| Crystal | Space group | System | Functional | Remark | Result |
|---|---|---|---|---|---|
| one Au atom on defect-free freestanding single-layer 1T-HfSe<sub>2</sub> | - | - | RPBE on r2SCAN+rVV10 geometries | the same calculation in r2SCAN+rVV10 missed its lab check; may not be converged | −ΔE<sub>ads</sub> at the most stable site, relative to the free atom 0.60 eV; saddle-point energy for passing through, measured from the free-atom limit 1.07 eV |
| one Sr atom on free-standing graphene with a divacancy | - | - | r2SCAN+rVV10 | this method missed its lab check | −ΔE<sub>ads</sub> at the most stable site, relative to the free atom 3.33 eV; saddle-point energy for passing through, measured from the free-atom limit 1.22 eV; energy relative to bulk Sr at its deepest site -1.35 eV; energy change on moving one Sr atom from the bulk to the transition state for crossing the sheet 3.20 eV; ΔE<sub>min</sub> (ref. adatom on pristine sheet) -2.08 eV; transition-state energy for passing through the sheet, relative to an adatom on the pristine sheet 2.48 eV |
| one Br atom on free-standing graphene with a single C vacancy | - | - | RPBE-D3(0) on r2SCAN+rVV10 geometries | barely checked against measurements | E(host) + E(free atom) − E(host + atom) at the lowest-energy site 2.59 eV; energy relative to ½ Br2 (at its deepest site) -1.47 eV |
| one Na atom on free-standing pristine monolayer 1H-MoTe2 | - | - | RPBE on r2SCAN+rVV10 geometries | the same calculation in r2SCAN+rVV10 missed its lab check | −ΔE<sub>ads</sub> at the most stable site, relative to the free atom 0.53 eV; saddle-point energy for passing through, measured from the free-atom limit 2.99 eV |
| single W atom on free-standing ML 1H-WS<sub>2</sub> with an in-plane S divacancy, both vacancies in the top face at adjacent sites | - | - | HSE06+rVV10 on r2SCAN+rVV10 geometries | the same calculation in r2SCAN+rVV10 missed its lab check | −ΔE<sub>ads</sub> at the most stable site, relative to the free atom 5.42 eV; saddle-point energy for passing through, measured from the free-atom limit -2.15 eV; ΔE<sub>min</sub> (ref. adatom on pristine sheet) -4.07 eV; transition-state energy for passing through the sheet, relative to an adatom on the pristine sheet -0.80 eV |
| one Cr atom on defect-free freestanding single-layer 1T-HfS<sub>2</sub> | - | - | r2SCAN+rVV10 | this method missed its lab check | −ΔE<sub>ads</sub> at the most stable site, relative to the free atom 2.39 eV; energy relative to bulk Cr at its deepest site 1.35 eV |
| Ag | Fm-3m | In-Pd pair (In on Ag's site and Pd on Ag's site), 108-site supercell, 5.04 Å apart, on lattice sites 5.03 Å apart, sharing 2 host neighbours | PBEsol on rescaled r2SCAN geometries | the same calculation in r2SCAN missed its lab check on indium's pairs in Cu and Ag; may not be converged with the k-mesh | binding energy E<sub>b</sub> (positive values indicate an attractive interaction) -0.003 eV |
| single Pt adatom on suspended single-layer 1H-MoS<sub>2</sub> containing one S vacancy in its upper face, at 6% biaxial tension | - | - | RPBE on r2SCAN+rVV10 geometries | the same calculation in r2SCAN+rVV10 missed its lab check | −ΔE<sub>ads</sub> at the most stable site, relative to the free atom 5.41 eV; saddle-point energy for passing through, measured from the free-atom limit -2.91 eV |